DFT results

Calculations on Co_In in bixbyite In2O3 (In site, CN = 6 (O), d_avg = 2.18 Å, M = 4 μB (q = 0), 3 μB (q = -1)) with HISS (remark: the carrier changes its orbital on the way; a real capture probably passes through an excited state; the host also self-traps holes; such barriers missed their lab check, and real ones can be far lower) yield a nonradiative hole capture barrier in the Marcus approximation, charge state -1 before capture of 0.34 eV.
With DD-r2SCAN, we obtain for Ti_W in 2H-S2W in P63/mmc, No. 194 (net spin moment: 0 μB for charge 0, 1 μB for charge -1) (remark: such barriers missed their lab check, and real ones can be far lower) a nonradiative hole capture barrier in the Marcus approximation, charge state -1 before capture of 1.51 eV.